Calculated properties

At the DFT-r2SCAN level, tetragonal Mn5WNb4 (P4/mmm, no. 123) shows an intraband plasma frequency of 4.49 eV, a r.m.s. Fermi speed of 5.56 ×10⁵ m/s, a ρ·λ of 14.1 ×10⁻¹⁶ Ω m², a minimum unscreened plasma frequency of 3.61 eV, a ħω_p (max) of 4.87 eV and an electrical resistivity times electron mean free path (ρ·λ) for transport along the best axis of 12.1 ×10⁻¹⁶ Ω m².

At the DFT-r2SCAN level, tetragonal BiSr2F2 (I4/mmm, no. 139) shows an intraband plasma frequency of 4.34 eV, a r.m.s. Fermi speed of 11.0 ×10⁵ m/s, a ρ·λ of 28.6 ×10⁻¹⁶ Ω m², a minimum unscreened plasma frequency of 0.11 eV, a ħω_p (max) of 5.32 eV and an electrical resistivity times electron mean free path (ρ·λ) for transport along the best axis of 19.1 ×10⁻¹⁶ Ω m².

According to DFT-r2SCAN, tetragonal Fe3TaHf2 (P4/mmm, no. 123) has an intraband plasma frequency of 3.28 eV, a r.m.s. Fermi speed of 3.64 ×10⁵ m/s, a ρ·λ of 17.8 ×10⁻¹⁶ Ω m², a minimum unscreened plasma frequency of 3.20 eV, a ħω_p (max) of 3.44 eV and an electrical resistivity times electron mean free path (ρ·λ) for transport along the best axis of 16.5 ×10⁻¹⁶ Ω m².

At the DFT-r2SCAN level, ScNbAl4 (F-43m) shows an intraband plasma frequency of 0.65 eV, a r.m.s. Fermi speed of 2.59 ×10⁵ m/s and a ρ·λ of 321 ×10⁻¹⁶ Ω m².